Computed values

amorphous SiO2 with 4.1 OH per nm², reaction O-H* + HfCl4 → O-HfCl3* + HCl at a full inhibitor layer of butanoic acid (bound by nPrCOOH + OH* → C4H7O2* + H2O; 3.4 per nm²), less one molecule per cell,, 1.45 nm² cell by HSE06-D3(BJ)//r2SCAN+rVV10 (remark: not checked against measurements; an unconfirmed saddle; one patch of a glass that a learned potential made; the slab has a lower form) => transition-state energy (relative to the separated reactants) -1.16 eV, activation barrier (from the adsorbed state) 0.58 eV, shift of the transition-state energy by the inhibitor (inhibited less uninhibited surface, each at its best site) -0.43 eV
bare Ru(0001), reaction [C6H5N]H* + HfCp(NMe2)3 → [C6H5N]Hf(C5H5)(NMe2)2* + HNMe2 (HfCp(NMe2)3 = (cyclopentadienyl)tris(dimethylamido)hafnium) at a full inhibitor layer of aniline (bound by aniline → C6H6N* + ½ H2; 1.9 per nm²), 1.57 nm² cell by optB88-vdW//r2SCAN+rVV10 (remark: not checked against measurements) => transition-state energy (relative to the separated reactants) -0.36 eV, activation barrier (from the adsorbed state) 0.87 eV, reaction energy (from the separated reactants to the adsorbed products) -0.91 eV, reaction energy (from the separated reactants to the separated products) -0.77 eV